{"formula": "orthorhombic Pt₂Mn", "sg": "Immm", "xc": "r2SCAN+rVV10", "remark": "not the ground state", "volume per atom [Å^3/atom]": 14.9}
{"formula": "orthorhombic LaGe₅", "sg": "Immm", "case": "+2.25% isotropic strain within the (100) plane", "xc": "DFT-r2SCAN", "remark": "without LO-TO splitting", "ω_max(Γ) [cm⁻¹]": 209}
{"formula": "monoclinic Mo₂W₂Te₅SSe₂", "sg": "Pm", "xc": "rVV10", "remark": "doubtful: it relaxed to a cell whose proportions differ from the given one's by over 8%", "E_f [eV atom⁻¹]": -0.27}
{"formula": "Zn2Cd3SeS4", "sg": "Cm", "xc": "PET-MAD-S 1.6 (machine-learned potential)", "E_f [eV atom⁻¹]": -0.87}